Simulation summary

According to DFT-LDA, the $\mathrm{Te_{Br}}$ defect (next to 3 Mn) in MnFeBr$_4$ [#166] (substitution level 1/16) has a density of states within about 0.4 eV of the Fermi level of 0.694 states/eV per atom, a spin polarisation near the Fermi level of -62.91 %, a net spin moment of the cell of 34.94 μB and a largest spin moment on one atom of 4.466 μB.
At the r2SCAN meta-GGA level, Cr substituting for Ti (site 1 of 2) in Ti4NbC3N2 [R-3m] (1 in 16) shows a density of states within about 0.4 eV of the Fermi level of 0.290 states/eV per atom, a spin polarisation near the Fermi level of -2.87 %, a net spin moment of the cell of 2.044 μB and a largest spin moment on one atom of 2.221 μB.